Computed values

Si in place of Hf at the 180° domain wall on (100) in polar orthorhombic (Pca21) HfO2 (with the tetragonal pattern kept and the polar layers in register, charge 0, defect at (0.5, 0, 0.5) of the non-polar parent's cell, one defect per 51 Å² of wall) was studied in LDA on r2SCAN+rVV10 geometries (remark: not checked against measurements; the wall slides freely from some places; the fixed cell favours places midway through a step), where its binding energy to the wall (positive if they attract) equals 1.123 eV. Gd_Zr at the 180° domain wall on (010) in polar orthorhombic ZrO2 (space group Pca2_1) (opposite tetragonal-mode signs in the two domains, no polar-layer offset (locally Pbca), q = -1, defect at nonpolar parent coordinates (0, 0, 0), 54 Å² of DW per defect) was studied in LDA on r2SCAN+rVV10 geometries (remark: not checked against measurements; uncorrected for its images' field, which can attract the wall), where its binding energy to the wall (positive if they attract) equals 0.044 eV and its size of its energy difference between the two domains equals 0.000 eV. Ga in place of Al at the 180° domain wall on (10-10) in wurtzite AlN (the zigzag inversion boundary IDB*, charge 0, one defect per 93 Å² of wall) was studied in r2SCAN+rVV10 (remark: not checked against measurements), where its binding energy to the wall (positive if they attract) equals 0.001 eV and its size of its energy difference between the two domains equals 0.000 eV. Within PBEsol on r2SCAN+rVV10 geometries, (Mg_Al, O_N) defect pair at the 180° domain wall parallel to (21-30) in hexagonal wurtzite AlN (IDB* inversion domain boundary, kinks every 2½ unit cells, wall step by motion of these kinks, defect charge 0, positions (0.333, 0.667, 0) and (-0.333, 0.333, 0) in units of the nonpolar parent's lattice vectors, 1 defect per 82 Å² of wall) (remark: not checked against measurements) is found to have a binding energy to the wall (positive if they attract) of 0.167 eV and a size of its energy difference between the two domains of 0.000 eV. Within r2SCAN on r2SCAN+rVV10 geometries, Cd in place of Al at the 180° domain wall on (10-10) in wurtzite AlN (the zigzag inversion boundary IDB*, charge -1, one defect per 93 Å² of wall) (remark: not checked against measurements; uncorrected for its images' field, which can attract the wall) is found to have a binding energy to the wall (positive if they attract) of 0.050 eV and a size of its energy difference between the two domains of 0.000 eV. Within r2SCAN+rVV10, Zr in place of Hf at the 180° domain wall on (010) in polar orthorhombic (Pca21) HfO2 (with the tetragonal pattern reversed and the polar layers in register, which is locally Pbca, at +1% biaxial strain across the polar axis, charge 0, defect at (0, 0, 0) of the non-polar parent's cell, one defect per 53 Å² of wall) (remark: not checked against measurements) is found to have a binding energy to the wall (positive if they attract) of 0.002 eV and a size of its energy difference between the two domains of 0.000 eV. Within r2SCAN+rVV10, a vacancy of O at the 180° domain wall on (010) in polar orthorhombic (Pca21) ZrO2 (with the tetragonal pattern reversed and the polar layers in register, which is locally Pbca, charge 0, defect at (0.25, 0.25, 0.25) of the non-polar parent's cell, 4-fold O site, one defect per 54 Å² of wall) (remark: not checked against measurements) is found to have a binding energy to the wall (positive if they attract) of 0.017 eV and a size of its energy difference between the two domains of 0.001 eV. Y in place of Hf at the 180° domain wall on (010) in polar orthorhombic (Pca21) HfO2 (with the tetragonal pattern reversed and the polar layers in register, which is locally Pbca, charge -1, defect at (0, 0, 0) of the non-polar parent's cell, one defect per 53 Å² of wall) was studied in r2SCAN+rVV10 (remark: not checked against measurements; uncorrected for its images' field, which can attract the wall), where its binding energy to the wall (positive if they attract) equals 0.042 eV and its size of its energy difference between the two domains equals 0.000 eV. substitutional P on the N site at the 180° domain wall lying in the (10-10) plane of wurtzite AlN (IDB*-type inversion domain wall (zigzag), defect in the 0 charge state, areal defect density 1/93 Å⁻²) was studied in LDA on r2SCAN+rVV10 geometries (remark: not checked against measurements), where its binding energy to the wall (positive if they attract) equals 0.028 eV and its size of its energy difference between the two domains equals 0.000 eV. Within HSE06 on r2SCAN+rVV10 geometries, Al in place of Hf paired with a vacancy of O at the 180° domain wall on (010) in polar orthorhombic (Pca21) HfO2 (with the tetragonal pattern kept and the polar layers in register, charge +1, defect at (0, 0, 0) and (0.25, -0.25, 0.25) of the non-polar parent's cell, 3-fold O site, one defect per 53 Å² of wall) (remark: not checked against measurements; the defect partly reverses its neighbours; the wall slides freely from some places; uncorrected for its images' field, which can attract the wall) is found to have a binding energy to the wall (positive if they attract) of 0.399 eV. substitutional Al on the Zn site at the 180° domain wall lying in the (11-20) plane of wurtzite ZnO (defect in the +1 charge state, armchair inversion domain wall, 1 defect/116 Å² of wall) was studied in r2SCAN+rVV10 (remark: not checked against measurements; uncorrected for its images' field, which can attract the wall), where its binding energy to the wall (positive if they attract) equals 0.053 eV and its size of its energy difference between the two domains equals 0.000 eV. tetragonal PbTiO3 with Ta replacing Ti at the 180° domain wall on (100) (a and b constrained to SrTiO3 substrate values, total defect charge q = +1, defect at x, y, z = (0.5, 0.5, 0.5) in the non-polar parent phase cell, one per 65 Å² of wall area) was studied in HSE06 on r2SCAN+rVV10 geometries (remark: not checked against measurements; uncorrected for its images' field, which can attract the wall), where its binding energy to the wall (positive if they attract) equals 0.050 eV and its size of its energy difference between the two domains equals 0.002 eV.